First-principles data

C dangling-bond centre (C adatom over second-layer C, three Si neighbours) near the SiO$_2$ interface of polar-face 4H-SiC, 0.5 Å into the amorphous SiO2 from interface 1, the Si face, (0001), of 4H-SiC against SiO2, total charge +1, reaction: among the atoms of C-H + H on an anion, a step that breaks C-H and C-H and forms C-C, Si-C and H-H by r²SCAN (remark: one path at one site in one model; the same calculation in HSE06 missed its lab check) -> initial-state energy vs. neutral dangling bond plus gaseous H$_2$ plus a hole at E$_V$ of 4H-SiC -4.02 eV, final-state energy vs. isolated neutral dangling bond + H$_2$(g) + hole at the VBM of 4H-SiC -2.01 eV